Calculated properties

According to HSE06 on r2SCAN geometries, an O atom (bonded to 1 In, 1 Ga and 1 Zn; 2.93 Å from the defect) at an O vacancy (charge +2; the missing O was bonded to 1 In, 2 Ga and 1 Zn; nearest metals Ga at 2.2 Å, Ga at 2.2 Å, In at 2.3 Å, Zn at 2.7 Å and In at 3.3 Å) in amorphous InGaZnO4 (remark: such values missed their lab check; a learned potential made the glass) has a ¹⁷O quadrupole coupling C_Q (eQV_zz/h) of 4.14 MHz.
According to LAK on r2SCAN geometries, an O atom (bonded to 1 Ga and 2 Zn; 3.35 Å from the defect) at an O vacancy (charge 0; the missing O was bonded to 3 In and 1 Zn; nearest metals Zn at 1.7 Å, In at 1.8 Å, In at 2.2 Å, In at 2.6 Å and Zn at 3.5 Å) in non-crystalline In–Ga–Zn oxide with [In]:[Ga]:[Zn] = 2:1:1 (remark: such values missed their lab check; a learned potential made the glass; the sign means little, as η is near 1) has a ¹⁷O quadrupole coupling C_Q (eQV_zz/h) of -3.57 MHz.